Calculated properties

At the rev-vdW-DF2 level, Al(CH<sub>3</sub>)<sub>3</sub>_ad → Al(CH<sub>3</sub>)<sub>2</sub>_ad + CH<sub>3</sub>_ad on CuAl<sub>2</sub>(001) (θ phase, Al-terminated, 6.8 preadsorbed CH<sub>3</sub>/nm²) (1.46 nm² cell) (remark: this method missed its lab check on clean surfaces' barriers; the surface itself rearranges; the layer rearranges into a higher form than its reference, and a lower one may exist) shows an activation energy from the adsorbed reactant of 1.05 eV, a reverse barrier referenced to the products adsorbed separately of 0.48 eV and a TS energy vs. gas-phase reactant of 0.54 eV.
At the PBEsol (partly with r²SCAN force constants) + T-matrix and Boltzmann transport level, Si on the In site in InP (indium(III) phosphide) (charge +1, no free-carrier scattering, 1e20 defects/cm³) (remark: the same calculation in r2SCAN missed its lab check on dopants that give free carriers; the defect's scattering is probably a little low) shows a phonon thermal conductivity at 300 K with mean free paths limited to 20 nm by boundary scattering of 3.56 W/(m K), a phonon thermal conductivity at 300 K with mean free paths limited to 100 nm by boundary scattering of 7.72 W/(m K) and a phonon thermal conductivity at 300 K with mean free paths limited to 1000 nm by boundary scattering of 16.0 W/(m K).